First-principles data

* the reaction CH3Cl* → CH3* + Cl* on Cu(111): r2SCAN+rVV10//rev-vdW-DF2 (remark: not checked against measurements) reaction energy E_rxn, non-interacting separate adsorbates -1.23 eV
* C₂H₂ on the Al-terminated (101̄1) surface of Ni₂Al₃: detailed balance with unit sticking on r2SCAN+rVV10//rev-vdW-DF2 (remark: the same calculation in rev-vdW-DF2 missed its lab check on binding energies) base-10 logarithm of the desorption rate constant in s⁻¹ at 200 °C -15.5, base-10 logarithm of the desorption rate constant in s⁻¹ at 300 °C -9.8, base-10 logarithm of the desorption rate constant in s⁻¹ at 400 °C -5.8
* decomposition of surface-bound CH₃ to surface-bound CH₂ and hydrogen adatom on Rh(100): harmonic transition-state theory on optB88-vdW//rev-vdW-DF2 (remark: the same calculation in rev-vdW-DF2 missed its lab check on barriers) log10 of the forward rate coefficient in s⁻¹ at 200 °C 9.9, log10 of the forward rate coefficient in s⁻¹ at 300 °C 10.4, log10 of the forward rate coefficient in s⁻¹ at 400 °C 10.8, 300 °C reverse rate constant per site at unit coverages, log10(k/s⁻¹) 8.4
* fluorinated monoclinic ZrO₂(1̄11), with 18.0 F per nm², etch step HCl(g) → Cl (on 1 Zr) + H (on 1 O), with the surface's Zr-F, Zr-F and Zr-F formed, and F-Zr, Zr-F and Zr-F parted (HCl splitting its H-Cl bond, starting over Zr and O), computational cell spanning 1.33 nm² in the surface plane: r2SCAN+rVV10 (remark: not checked against measurements; a higher saddle may lie on the way; the saddle covers only a later part of the step; the saddle covers only part of the step; the surface is metastable, as it has a lower form) E_a (reverse) 0.07 eV